Simulation summary

With DD-r2SCAN, we obtain for Hg on Sn's site in rutile SnO2 in P42/mnm (in its lowest form at each charge) (remark: not checked against measurements) a charge-state +1 relaxation volume, Fermi level pinned to the valence band edge of 0.8 Å^3 and a relaxation volume in charge state +1 with the Fermi level at the conduction band minimum of 9.4 Å^3.

With DD-r2SCAN, we obtain for a Sn–Nb defect pair (Sn_{Hf}–Nb_{Hf}) in baddeleyite-type hafnium oxide (lowest-energy structure taken separately for each charge) (remark: not checked against measurements) a charge-state +1 relaxation volume, Fermi level pinned to the valence band edge of -3.6 Å^3, a relaxation volume in charge state +1 with the Fermi level at the conduction band minimum of -2.3 Å^3, a dΔE_f/dε for (001) in-plane biaxial strain (positive in tension), q = +1, ε_F = 0 at the VBM of 151 meV/% and a dE^f/dε under [100] uniaxial tension, charge state +1, E_F = E_V of 67 meV/%.

With r2SCAN meta-GGA, we obtain for a S-for-O substitution (S_{O}) in α-alumina (lowest-energy structure taken separately for each charge) (remark: not checked against measurements) a relaxation volume in charge state 0 of 13.9 Å^3, a rate of change of formation energy with (001) in-plane biaxial tensile strain at charge 0 of -351 meV/%, a dE_f/dε for uniaxial stress ∥ [100] (ε > 0 in tension, q = 0, min. over orientations) of -125 meV/% and a strain sensitivity of the defect formation energy under [100] uniaxial tensile stress, signed maximum over orientations (q = 0) of -122 meV/%.

With HSE06 hybrid DFT, we obtain for a vanadium-for-Si substitution complexed with a Be-for-Si substitution in 4H-silicon carbide (lowest-energy structure taken separately for each charge) (remark: not checked against measurements) a charge-state -2 relaxation volume, Fermi level pinned to the valence band edge of 2.9 Å^3, a relaxation volume in charge state -2 with the Fermi level at the conduction band minimum of 2.2 Å^3, a dΔE_f/dε for (001) in-plane biaxial strain (positive in tension), q = -2, ε_F = 0 at the VBM of -72 meV/%, a minimum ∂E_form/∂ε over orientations, uniaxial tension along [100] with lateral relaxation, charge state -2, Fermi level at E_v of -34 meV/% and a maximum strain derivative of the defect formation energy over orientations, uniaxial tension along [100], charge state -2, Fermi level at the VBM of -26 meV/%.

Calculations on a vacancy–Si defect pair (V_{Ga}–Si_{Ga}) in α-gallium nitride (lowest-energy structure taken separately for each charge) with HSE06 hybrid DFT (remark: the spin is unsure; not checked against measurements) yield a relaxation volume in charge state 0 of -2.5 Å^3, a rate of change of formation energy with (001) in-plane biaxial tensile strain at charge 0 of 33 meV/%, a dE_f/dε for uniaxial stress ∥ [100] (ε > 0 in tension, q = 0, min. over orientations) of -20 meV/% and a strain sensitivity of the defect formation energy under [100] uniaxial tensile stress, signed maximum over orientations (q = 0) of 31 meV/%.

Calculations on a Zr–Ge defect pair (Zr_{Al}–Ge_{Al}) in wurtzite aluminum nitride in P6₃mc (lowest-energy structure taken separately for each charge) with r2SCAN meta-GGA (remark: the pair may not be bound; not checked against measurements) yield a charge-state +2 relaxation volume, Fermi level pinned to the valence band edge of 9.9 Å^3, a relaxation volume in charge state +2 with the Fermi level at the conduction band minimum of 23.4 Å^3, a dΔE_f/dε for (001) in-plane biaxial strain (positive in tension), q = +2, ε_F = 0 at the VBM of -48 meV/%, a minimum ∂E_form/∂ε over orientations, uniaxial tension along [100] with lateral relaxation, charge state +2, Fermi level at E_v of -28 meV/% and a maximum strain derivative of the defect formation energy over orientations, uniaxial tension along [100], charge state +2, Fermi level at the VBM of -11 meV/%.